First-principles data

At the PBE0-D3(BJ) level, the gas-phase reaction Ru(PhEt)(chd) → Ru(chd) + PhEt (PhEt: ethylbenzene, chd: 1,3-cyclohexadiene) shows a minimum Ru-C distance to the leaving ligand in the reactant of 2.192 Å, an upper end of the range of Ru–C distances to the leaving ligand in the optimized reactant structure of 2.235 Å, a total Wiberg-Mayer bond order to the leaving ligand of 1.83, a total Bader charge of the departing ligand in the reactant complex of -0.20 e and a non-ZPE-corrected dissociation energy to fragments in their unrelaxed geometries of 341 kJ mol⁻¹.
According to PBE0-D3(BJ), the gas-phase reaction Ru(vtms)(CO)4 → Ru(CO)4 + SiMe3(vinyl) (vtms: vinyltrimethylsilane) has a minimum Ru-C distance to the leaving ligand in the reactant of 2.219 Å, an upper end of the range of Ru–C distances to the leaving ligand in the optimized reactant structure of 2.246 Å, a total Wiberg-Mayer bond order to the leaving ligand of 0.80, a total Bader charge of the departing ligand in the reactant complex of -0.17 e and a non-ZPE-corrected dissociation energy to fragments in their unrelaxed geometries of 237 kJ mol⁻¹.
At the PBE0-D3(BJ) level, the gas-phase reaction Ru(PhEt)(tBu-dad) → Ru(tBu-dad) + PhEt (PhEt: ethylbenzene, tBu-dad: 1,4-di-tert-butyl-1,4-diazabutadiene) shows a minimum Ru-C distance to the leaving ligand in the reactant of 2.196 Å, an upper end of the range of Ru–C distances to the leaving ligand in the optimized reactant structure of 2.221 Å, a total Wiberg-Mayer bond order to the leaving ligand of 2.01, a total Bader charge of the departing ligand in the reactant complex of -0.24 e and a non-ZPE-corrected dissociation energy to fragments in their unrelaxed geometries of 363 kJ mol⁻¹.
At the PBE0-D3(BJ) level, the gas-phase reaction Ru(chd)(CO)3 → Ru(CO)3 + chd (chd: 1,3-cyclohexadiene) shows a minimum Ru-C distance to the leaving ligand in the reactant of 2.178 Å, an upper end of the range of Ru–C distances to the leaving ligand in the optimized reactant structure of 2.203 Å, a total Wiberg-Mayer bond order to the leaving ligand of 1.49, a total Bader charge of the departing ligand in the reactant complex of -0.25 e and a non-ZPE-corrected dissociation energy to fragments in their unrelaxed geometries of 530 kJ mol⁻¹.
According to PBE0-D3(BJ), the gas-phase reaction Ru(PhEt)(C4H6) → Ru(PhEt) + butadiene (C4H6: butadiene, PhEt: ethylbenzene) has a minimum Ru-C distance to the leaving ligand in the reactant of 2.119 Å, an upper end of the range of Ru–C distances to the leaving ligand in the optimized reactant structure of 2.154 Å, a total Wiberg-Mayer bond order to the leaving ligand of 2.00, a total Bader charge of the departing ligand in the reactant complex of -0.46 e and a non-ZPE-corrected dissociation energy to fragments in their unrelaxed geometries of 552 kJ mol⁻¹.